compound; space group; system; method; remark; result
tantalum carbide; Fm-3m; freestanding [100]-oriented nanowire, 0.44 nm in diameter,, 6 atoms per unit cell, composition Ta3C3; r2SCAN meta-GGA; -; "share of the bulk's bonds lost in the ideal cut (bonds of up to 2.68 Å) 44 %; share of undercoordinated atoms in the ideal cut 100 %"
gas-phase reaction Sc(N(CH3)2)3 + Si2H6 → ScH(N(CH3)2)2 + CH3N(CH3)SiH2SiH3; -; -; PBE0-D3(BJ)//ωB97X-D3(BJ); not checked against measurements; reaction enthalpy at 298 K 60.2 kJ/mol
GaAlSb2; P-4m2; interstitial O (O_i), alloy with ordered site occupancies; DD-RSH-CAM; -; "distance from the O atom to its nearest neighbour, Al (charge 0) 1.69 Å; distance from the O atom to its nearest neighbour, Al (charge -2) 1.78 Å"
Al(111) with Zr in a quarter of its top layer; -; -; RPBE; the added element's arrangement is assumed; work function 3.99 eV
monoclinic zirconia; -; Cl dopant on an O site paired with an Al dopant on a Zr site (Cl_O–Al_Zr), charge +1, spin 1/2, on the O site with 3 Zr at a mean 2.09 Å, about C1 symmetry, nucleus: O with 3 Zr at 2.06 to 2.17 Å, 2.65 Å from the atom with the most spin; HSE06 hybrid DFT; this charge is never the stable one; "principal ¹⁷O hyperfine value (smallest in size) 1.33 MHz; principal ¹⁷O hyperfine value (middle in size) 1.59 MHz; principal ¹⁷O hyperfine value (largest in size) -32.0 MHz; core-polarization part of the isotropic ¹⁷O hyperfine coupling 9.34 MHz"
P-4m2 Si3Ge with 3.8×10²⁰ Tl atoms/cm³ occupying 3.12% of the Ge positions; -; ordered alloy, periodic dopants in charge state q = 0, undoped lattice parameters from r2SCAN, w/o SOC; TASK on r2SCAN geometries; the same calculation in HSE06 missed its lab check; "calculated change in the band gap (undoped host with as many holes in jellium) 0.008 eV; optical effective mass (undoped host with as many holes in jellium) 0.295 m_e; unscreened plasma energy (undoped host with as many holes in jellium) 1.33 eV"
Q³ α-cristobalite SiO2(101) surface (4.9 SiOH nm⁻²); -; band of the symmetric C-H stretch of CH3 bonded to Si (3 modes per cell) at the reacting site before the step O-SiMe3* + AlCl3 → O-AlCl2* + SiMe3Cl (earlier: SiMe3(NMe2) binds at O-H and loses NMe2 as HNMe2), simulation cell of 1.6 nm²; DFT (PBEsol); such values missed their lab check in r2SCAN+rVV10; harmonic wavenumber (intensity-weighted mean) 2945 cm-1
CH3Br/C54-TiSi2(131) (Si/Ti-terminated, axis convention a < b < c); -; -; rev-vdW-DF2; this method missed its lab check; "adsorption energy (negative if bound) -0.99 eV; formation energy (against CH4(g), HBr(g) and H2(g)) -0.23 eV"
CH3NCH* → CH3N* + CH* on Al-terminated Ni2Al3(10-11); -; -; harmonic transition-state theory on RPBE//rev-vdW-DF2; -; "log10 of the forward rate constant in s⁻¹ (200 °C) -0.7; log10 of the forward rate constant in s⁻¹ (300 °C) 1.9; log10 of the forward rate constant in s⁻¹ (400 °C) 3.8; log10 of the backward rate constant in s⁻¹ (300 °C, per site at unit coverages) -9.3"
elementary step Al(CH3)2Cl* → Al(CH3)2* + Cl* on the Al termination of RuAl(100) at 13.0 nm⁻² F precoverage; -; A = 1.07 nm²; optB88-vdW//rev-vdW-DF2; "the same calculation in rev-vdW-DF2 missed its lab check on clean surfaces' barriers; the surface itself rearranges; the layer rearranges into a higher form than its reference, and a lower one may exist; an adsorbed state may be short-lived"; activation barrier from the adsorbed reactant 0.44 eV
Ge(100)-2×1 fully covered by Cl-Ge-Ge-Cl dimers; -; one impact of a neutral 25 eV Ar atom, normal incidence, impact parameter 0.90 Å to Cl (2.0 Å above the top) and 0.65 Å to Ge (at the top), slab at 0 K; r2SCAN molecular dynamics; "not checked against measurements; one trajectory, not a mean"; "kinetic energy of the reflected Ar 2.16 eV; share of its energy that the reflected Ar keeps 8.6 %; exit angle of the reflected Ar (from the normal) 35 degrees; scattering angle of the reflected Ar (from its incident direction) 145 degrees"
gaseous Mo(CO)3(PMe3); -; name: tricarbonyl(trimethylphosphine)molybdenum; binary-encounter-Bethe (BEB) theory on G0W0 levels//ωB97X-D3(BJ); not checked against measurements; "electron-impact ionization rate coefficient (Maxwellian electrons, kT = 2 eV) 1.9e-15 m³/s; electron-impact ionization rate coefficient (Maxwellian electrons, kT = 3 eV) 1e-14 m³/s; electron-impact ionization rate coefficient (Maxwellian electrons, kT = 5 eV) 5e-14 m³/s; electron-impact ionization rate coefficient (Maxwellian electrons, kT = 10 eV) 2.2e-13 m³/s"
reaction MoH2(EtCp)2* + O* → MoH2(cyclo[C(CH2CH2)CHCHCHCH])(EtCp)* + OH* on Mo(110) precovered with 9.1 O per nm²; -; A = 1.75 nm²; r2SCAN+rVV10//rev-vdW-DF2; "the same calculation in rev-vdW-DF2 missed its lab check on clean surfaces' barriers; an adsorbate's ring lies on the surface, and has nearly left its metal"; activation barrier from the separately adsorbed reactants 2.54 eV
copper dialuminide; I4/mcm; Cu monovacancy paired with interstitial F (V_Cu–F_i); LAK + defect scattering theory; "not checked against measurements; only metastable, as the same atoms are lower as a pair"; residual resistivity in the dilute limit (averaged over directions) 8.27 μΩ cm per at.%
C-type lanthanum oxide; -; N dopant on an O site (N_O); HSE06 hybrid DFT; not checked against measurements; "zero phonon line (electron capture at charge 0) 2.74 eV; relaxation energy (electron capture at charge 0) 0.96 eV; mean phonon energy (electron capture at charge 0) 45 meV; lower bound on the Huang Rhys factor (electron capture at charge 0) 21.5; classical barrier to nonradiative capture (electron capture at charge 0) 0.82 eV; emission peak if radiative (electron capture at charge 0) 1.78 eV"
dissociation of adsorbed SiH2I2 into adsorbed SiHI2 and H on O-covered, Si-terminated tetragonal WSi2(112) (12.9 O nm⁻²); -; A = 1.24 nm²; harmonic transition-state theory on optB88-vdW//rev-vdW-DF2; "the same calculation in rev-vdW-DF2 missed its lab check on clean surfaces' barriers; the surface itself rearranges; may include a further rebuilding of the surface"; "log10 of the backward rate constant in s⁻¹ (300 °C, per site at unit coverages) -0.4; log10 of the reaction probability per collision from the gas (300 °C, if the layer doesn't block it) -7.7"
ClF3 on 1 ML CH3-capped Si(111) (one CH3 atop each top Si); -; coverage 0.87 per nm², reacted: split into FCl (unbound), CH3F (with CH3 from the surface, unbound) and F (on Si), 2 Cl-F bonds opened; RPBE-D3//r2SCAN+rVV10; not checked against measurements; reactive adsorption energy from the gas (negative if exothermic) -4.34 eV
hydroxylated (-111) face of monoclinic-phase HfO2 with singly coordinated OH at 2.3 nm⁻² and bridging OH at 2.3 nm⁻²; -; band of the Si-H stretch of SiH bonded to Hf and two O (one mode per cell) at the reacting site after the step O-H* + SiH3(NSi2H6) → O-SiH3* + disilazane, simulation cell of 1.3 nm²; rev-vdW-DF2; the product may have lower forms; mean length of the stretching bonds 1.494 Å
polar tetragonal (P4mm) BaTiO3(001) slab between the (001) faces of two short-circuited platinum electrodes; -; 17 cation planes (BaO termination), fcc Pt in-plane strained to match the film, abrupt single-domain, top-side terminal cations entirely replaced by Sr, P away from the bottom interface, planes counted from that bottom interface; r2SCAN+rVV10; not checked against measurements; "mean cation Bader charge in cation plane 1 1.50 e; mean cation Bader charge in cation plane 2 2.27 e; mean cation Bader charge in cation plane 3 1.56 e; mean cation Bader charge in cation plane 4 2.29 e; mean cation Bader charge in cation plane 5 1.56 e; mean cation Bader charge in cation plane 6 2.29 e"
reaction HI* → H* + I* on Ir(111) precovered with 2.5 Me-amd per nm²; -; 1.61 nm² cell, Me-amd: N,N'-dimethylacetamidinate; RPBE//rev-vdW-DF2; the saddle is mainly another motion than the bond's breaking; "activation barrier from the adsorbed reactant 0.23 eV; reverse activation barrier from the separately adsorbed products 1.64 eV"
amorphous InZnO_x (In/Zn = 1/5); -; O atom (bonded to 4 Zn at 1.90 to 2.01 Å), pristine, quenched model 6; HSE06 on r2SCAN geometries; "such values missed their lab check; a learned potential made the glass"; quadrupole coupling C_Q of ¹⁷O 0.98 MHz
TiN; Fm-3m; Rh migration by the vacancy mechanism, on N's site, paired with a vacancy of N; RPBE on r2SCAN geometries; "not checked against measurements; activation energies built on it missed their lab check"; "migration barrier (in all three dimensions) 2.99 eV; top of the highest hop in which the guest moves (above the lowest guest-vacancy pair) 0.97 eV"
VAl3; I4/mmm; (100) surface, D022 structure, 16.8 Å slab, relaxed in the 1×1 cell, cut between atomic planes 1.87 Å apart, with V and Al outermost on both sides, for the V atom 0.15 Å below the outermost atom; r2SCAN meta-GGA; r2SCAN probably overstates the clean faces' magnetism; "outward displacement from the bulk site -0.07 Å; lateral displacement from the bulk site 0.00 Å; Bader charge 0.12 e; shortest V-Al distance 2.61 Å; atomic magnetic moment 1.61 μB"
(010)-oriented α-MoO3 with 3.1 HBr/nm² adsorbed on a previously adsorbate-free surface; -; reaction HBr(g) → HBr(surface, split or whole), cell area 1.29 nm²; HSE06//r2SCAN+rVV10; "not checked against measurements; a rebuilt layer, which a real surface needn't reach; the slab may be too thin"; "mean reaction energy (from zero up to this coverage) -0.24 eV; mean reaction energy (from 1.5 per nm² up to this coverage) -0.48 eV"
amorphous In-Ga-Zn oxide (In:Ga:Zn = 1:4:1); -; "O atom (bonded to 2 Ga and 1 Zn; to 2 Ga and 2 Zn without the defect; 1.90 Å from the defect) at an O vacancy holding two H (charge +2; as one H on metal and a hydroxyl; the missing O was bonded to 1 In, 1 Ga and 1 Zn; nearest metals Ga at 2.1 Å, Zn at 2.2 Å, In at 2.7 Å, Ga at 2.8 Å and Zn at 3.1 Å)"; r2SCAN meta-GGA; "not checked against measurements; a learned potential made the glass; without the cell's charged background, about 0.2 eV higher per unit of positive charge; with the core hole its sign may differ"; "initial-state O 1s binding-energy shift (relative to its element's mean in the defect-free film) 0.41 eV; initial-state O 1s binding-energy shift (relative to the same atom without the defect) 0.07 eV"
bare Ta(110); -; ordered monolayer of the alkyne C14H26 (R-C≡CH → RCC* + ½ H2, R = dodecyl); r2SCAN+rVV10 on rev-vdW-DF2 geometries; "not checked against measurements; a small difference, which magnifies errors"; "reaction energy per added molecule (on going from 3.72 to 4.35 per nm², negative if favourable) -4.5 eV; reaction energy per added molecule (on going from 4.35 to 5.21 per nm², negative if favourable) -4.7 eV"
short-circuited Pt(111)/Hf0.5Zr0.5O2(111)/Pt(111) capacitor with the film in the ferroelectric Pca2_1 phase; -; 6 cation planes thick, ordered alloy, fcc Pt strained to fit the film, abrupt single-domain model, polarization counted from cubic fluorite, with La in place of all the outermost cations and 1/2 O removed for each outermost cation at its top interface, polarized away from the top interface, planes counted from the interface that the polarization points away from; r2SCAN+rVV10; not checked against measurements; "out-of-plane polar cation-anion offset in cation plane 2 0.12 Å; out-of-plane polar cation-anion offset in cation plane 3 0.13 Å; out-of-plane polar cation-anion offset in cation plane 4 0.13 Å; out-of-plane polar cation-anion offset in cation plane 5 0.13 Å; out-of-plane polar cation-anion offset in cation plane 6 0.19 Å"
amorphous InGaO_x (In/Ga = 1/2); -; "Ga atom (neighbours O at 1.84, 1.94, 1.95 and 2.01 Å; H at 1.64 Å; nearest metal Ga at 3.06 Å; 1.64 Å from the defect) at an O vacancy holding one H (charge +1; as H on metal; the missing O was bonded to 1 In and 2 Ga; nearest metals Ga at 1.9 Å, In at 2.2 Å, Ga at 2.3 Å, Ga at 3.1 Å and Ga at 3.7 Å)"; HSE06 ΔSCF on r2SCAN geometries; "not checked against measurements; a learned potential made the glass; without the cell's charged background, about 0.2 eV higher per unit of positive charge"; core-level Ga 2p binding-energy shift (relative to its element's mean in the defect-free film) 0.44 eV
the reaction C2H5* + O* → CH3CH* + OH* on Rh(100); -; -; RPBE//rev-vdW-DF2; -; activation barrier from the separately adsorbed reactants 0.84 eV
hydroxylated α-Al2O3(0001), with 15.3 bridging OH per nm²; -; "surface O atom (bonded to 2 Al, and to B of the adsorbate; 0.1 Å below the adsorbate-free surface's top heavy atom; one of 2 alike) beside the adsorbed product of the step O-H* + O-BCl2* → (O)2BCl* + HCl (earlier: BCl3 binds at O-H and loses Cl as HCl), coverage 0.73 per nm²"; r2SCAN+rVV10; the product may have lower forms; "shortest bond length O-Al 1.83 Å; longest bond length O-Al 1.96 Å; bond length O-B (to the adsorbate) 1.41 Å"
single interstitial Mn atom in a-InGaZnO4; -; q = +4, midgap Fermi level, mean over the most stable site in each supercell; PBEsol on r2SCAN geometries; "not checked against measurements; a learned potential made the glass"; "solution energy (against bulk Mn) -3.45 eV; solution energy (against a free Mn atom) -8.00 eV"
clean Ni(111) single-crystal surface; -; ordered monolayer of the amine C8H19N (R-NH2 → RNH2*, R = octyl), 5.5 molecules per square nanometre, with 2 in the computational cell; rev-vdW-DF2; "this kind of calculation missed its lab check; such changes were mostly too negative; not every molecule is bonded to the surface"; change in work function on coating -2.20 eV